Simulation summary

Compound & Case & Theory & Length of the Nb–F bond that is cleaved in the reaction [Å] & Mayer bond index of the Nb-F bond that the reaction cleaves & Length of the Al–C bond that is cleaved in the reaction [Å] & Mayer bond index of the Al-C bond that the reaction cleaves & r(Nb–C) for the bond made in the reaction [Å] & Nb-C Mayer bond order (bond formed by the reaction) \\
\hline
the product complex of the gas-phase ligand exchange Nb(CH3)F4 + Al(CH3)3 → Nb(CH3)2F3 + Al(CH3)2F & singlet & ωB97X-D3(BJ) & 2.21 & 0.33 & 3.65 & 0.00 & 2.13 & 1.18 \\